monoclinic CaO$_{12}$Sr$_{3}$Ti$_{4}$ (No. 5) was studied in r²SCAN, where its d$_{NN}$(Ti–O) equals 1.91 Å, its d$_{NN}$(Ca–O) equals 2.46 Å and its d$_{NN}$(Sr–O) equals 2.50 Å.

Within r2SCAN+rVV10, monoclinic CrPd$_{2}$Se$_{6}$ (No. 12) is found to have a d$_{NN}$(Pd–Se) of 2.49 Å and a d$_{NN}$(Cr–Se) of 2.51 Å.

tetragonal CoPt$_{2}$ (No. 141) was studied in r²SCAN, where its Co–Co nearest-neighbor distance equals 2.65 Å, its d$_{NN}$(Co–Pt) equals 2.66 Å and its Pt–Pt nearest-neighbor distance equals 2.66 Å.

Within r²SCAN, AgZnPdF6 (C2/c) is found to have a d$_{NN}$(Zn–F) of 1.97 Å, a d$_{NN}$(Pd–F) of 1.98 Å and a d$_{NN}$(Ag–F) of 2.32 Å.

rhombohedral Ge$_{2}$Mg (No. 166) was studied in r²SCAN, where its Ge–Ge nearest-neighbor distance equals 2.54 Å and its d$_{NN}$(Mg–Ge) equals 2.87 Å.

Within r²SCAN, tetragonal Ba$_{2}$CuNNi (No. 123) is found to have a d$_{NN}$(Ni–N) of 1.78 Å, a d$_{NN}$(Ba–N) of 2.85 Å and a d$_{NN}$(Ba–Cu) of 3.36 Å.

orthorhombic Hf$_{2}$LaN$_{4}$Ni (No. 63) was studied in r²SCAN, where its d$_{NN}$(Ni–N) equals 1.95 Å, its d$_{NN}$(Hf–N) equals 2.13 Å and its d$_{NN}$(La–N) equals 2.45 Å.

rhombohedral CoFeLa$_{6}$Mg$_{2}$ (No. 160) was studied in r²SCAN, where its d$_{NN}$(La–Fe) equals 2.46 Å, its d$_{NN}$(La–Co) equals 2.69 Å and its d$_{NN}$(La–Mg) equals 3.77 Å.

orthorhombic NiSi$_{2}$Y (No. 63) was studied in r²SCAN, where its d$_{NN}$(Ni–Si) equals 2.25 Å and its d$_{NN}$(Y–Si) equals 3.01 Å.

tetragonal AgZn$_{3}$Zr$_{4}$ (No. 123) was studied in r²SCAN, where its d$_{NN}$(Zr–Zn) equals 2.89 Å and its d$_{NN}$(Zr–Ag) equals 2.93 Å.

monoclinic Cu$_{2}$SSe$_{2}$Zr (No. 12) was studied in r²SCAN, where its d$_{NN}$(Cu–S) equals 2.34 Å, its d$_{NN}$(Cu–Se) equals 2.40 Å and its d$_{NN}$(Zr–S) equals 2.52 Å.

Within r²SCAN, Ta2RuPt6 (C2/m) is found to have a d$_{NN}$(Ta–Pt) of 2.66 Å, a Pt–Pt nearest-neighbor distance of 2.68 Å and a d$_{NN}$(Ta–Ru) of 2.71 Å.